Simulation summary

graphite(0001), one impact of a neutral 5 eV Ar atom, incident at 45° from the normal, on a line that passes 2.00 Å from C at the top and 1.01 Å from C at the top, slab at 0 K / r2SCAN molecular dynamics (remark: one trajectory, not a mean) / Ar projectile depth at deepest penetration (from the topmost host atom, positive downward) -2.00 Å / projectile–C distance of closest approach 2.41 Å
bare Si(100) p(2x2) slab with tilted dimers, one impact of a neutral 50 eV Ar atom, arriving at 90° to the surface plane, directed at a point 0.1 Å from the highest silicon atom, line of approach 0.10 Å from top Si and 1.82 Å from Si 1.4 Å down from the top, target at 0 K / r2SCAN molecular dynamics (remark: one trajectory, not a mean) / Ar projectile depth at deepest penetration (from the topmost host atom, positive downward) 0.54 Å / projectile–Si distance of closest approach 1.35 Å / highest recoil energy among the slab's silicon atoms 42.29 eV